According to r2SCAN+rVV10, a single hafnium atom on the (0001) face of ruthenium (remark: the program warned about an electronic state) has a distance to the nearest Ru atom (at the easiest hop's saddle) of 2.40 Å, a height above the clean surface's outermost atom (at the easiest hop's saddle) of 1.92 Å, a Bader charge (at the easiest hop's saddle) of 1.16 e and a magnitude of its Hirshfeld spin moment (at the easiest hop's saddle) of 0.00 μB.